Simulation summary

| Compound | Symmetry | System | Theory | Remark | Hole mass (harmonic mean over directions) [m_e] |
|---|---|---|---|---|---|
| defect chalcopyrite CdGa2Se4 | I-4 | -1% biaxial strain in the (001) plane | revTPSS | - | 0.317 |
| trigonal Cd₂ZnCl₆ (cadmium zinc chloride) | #164 | +3% uniaxial strain along [11-20] | PBE+D4 | doubtful | 1.377 |
| Ga6Te2Se3S | Cm | - | DFT (LDA) | - | 0.266 |
| monoclinic bismuth antimonate (BiSbO₄) | #14 | -4.5% biaxial strain in the (001) plane | PBE+D3(BJ) | doubtful | 1.699 |